DFT results

- (010)-oriented CdAg₂SiSe₂S₂ surface (space group No. 42), top layer a half layer of Ag, then Se, from the bulk band edges: r²SCAN ionization energy 5.81 eV
- ZnNiCa₂ (space group No. 160): r2SCAN+rVV10 NN Ni–Zn separation 2.37 Å, NN Ca–Ni separation 3.03 Å, NN Ca–Zn separation 3.03 Å
- ZrO₂ (zirconia) (space group No. 137): r2SCAN with HSE06 band edges p-type doping limit above the VBM 1.96 eV
- Mg2GeO4 (space group Imma), interstitial Ge: r2SCAN with HSE06 band edges (remark: further charges may be stable) transition level ε(4+/2+) measured from the VBM 3.35 eV, transition level ε(4+/2+) measured down from the CBM 1.57 eV, transition level ε(2+/0) measured from the VBM 4.10 eV, transition level ε(2+/0) measured down from the CBM 0.82 eV
- BaGe₂P₂ (space group No. 105), C-on-P substitution (C_P): HSE transition level ε(0/1-) measured from the VBM 0.36 eV, transition level ε(0/1-) measured down from the CBM 0.89 eV
- (010)-oriented MnMgGe₂O₆ surface (space group No. 15), top layer MgO₂, then MnGe₂O₂: r2SCAN+U computed surface electronic gap 1.80 eV
- Zr₃O (space group No. 167), neutral Zr vacancy (V_Zr), Zr-rich limit: r²SCAN defect formation energy 3.04 eV
- ZnBe3Se4 (space group P-43m), Fe on Zn's site, in the growth that favours it most: r2SCAN with HSE06 band edges (remark: further charges may be stable) formation energy (E_F = E_g/2) 0.45 eV
- MgTe (magnesium telluride) (space group No. 136), (001) facet, top layer MgTe, then MgTe, from the bulk band edges: r2SCAN+rVV10 ionization energy 5.83 eV
- (111)-oriented CdNi₄Nd surface (space group No. 216), top layer a half layer of Cd, then Ni: r²SCAN work function 3.86 eV
- CaRh2P2 (space group I4/mmm), (001) surface, ending in half a plane of Ca over P: r²SCAN surface energy σ 1.00 J m⁻²
- BaH₂ (barium hydride) (space group No. 194), (10-10) facet, top layer a half layer of H, then BaH: r²SCAN computed surface electronic gap 2.29 eV
- BaMg(CO₃)₂ (barium magnesium carbonate) (space group No. 167), vanadium-on-Mg substitution: HSE transition level ε(2+/1+) measured from the VBM 0.88 eV, transition level ε(2+/1+) measured down from the CBM 5.40 eV, transition level ε(1+/0) measured from the VBM 3.18 eV, transition level ε(1+/0) measured down from the CBM 3.10 eV, transition level ε(0/1-) measured from the VBM 5.68 eV, transition level ε(0/1-) measured down from the CBM 0.60 eV
- double perovskite barium indium tantalate, Ta on the In site (Ta_In): r2SCAN with HSE06 band edges (remark: further charges may be stable) PL FWHM (300 K, hole capture, initial charge +1) 0.65 eV
- Co₃YO₆ (space group No. 12): r²SCAN computed band gap E_g 1.87 eV
- Ge4Te3Se (space group P2/c), (001) surface, ending in 2 Ge over Te3Se: r2SCAN+rVV10 surface energy σ 0.40 J m⁻²